DFT results

When WRh (space group No. 51) is calculated with DFT-r2SCAN, the average volume per atom is 14.6 A^3/atom.
We ran optB86b-vdW on SrMg2Pd (space group No. 63) and found that its average volume per atom is 24.8 A^3/atom.
When SrAgTeF (space group No. 129) is calculated with DFT-r2SCAN, the average volume per atom is 22.7 A^3/atom.
When CaRhO3 (space group No. 63) is calculated with DFT-r2SCAN, the average volume per atom is 11.1 A^3/atom.
When Sc4Co7Ge6 (space group No. 229) is calculated with r2SCAN+rVV10, the average volume per atom is 13.8 A^3/atom.
When Ag2MgGeTe4 (space group No. 82) is calculated with DFT-r2SCAN, the average volume per atom is 31.9 A^3/atom.
We ran DFT-r2SCAN on ScZr3N4 (space group No. 221) and found that its average volume per atom is 11.9 A^3/atom.
When Ca2Pd2Pb (space group Fdd2) is calculated with DFT-r2SCAN, the average volume per atom is 23.7 A^3/atom.
When Ni5Zn2Sb (space group No. 65) is calculated with DFT-r2SCAN, the average volume per atom is 12.3 A^3/atom.
We ran DFT-r2SCAN on LiSn4Se8 (space group F-43m) and found that its average volume per atom is 26.3 A^3/atom.
We ran rev-vdW-DF2 on Li5PSe4Cl2 (space group No. 8) and found that its average volume per atom is 22.1 A^3/atom.
We ran DFT-r2SCAN on Mn3Al2Ge (space group No. 65) and found that its average volume per atom is 13.9 A^3/atom.
When Cs2Te2 (space group No. 55) is calculated with DFT-r2SCAN, the average volume per atom is 45.9 A^3/atom.
We ran DFT-r2SCAN on CdAlBiTe (space group No. 160) and found that its average volume per atom is 33.6 A^3/atom.
When Ca2HoZn3 (space group No. 123) is calculated with DFT-r2SCAN, the average volume per atom is 23.4 A^3/atom.
When Ce6MgS12 (space group No. 148) is calculated with r2SCAN+rVV10, the average volume per atom is 24.7 A^3/atom.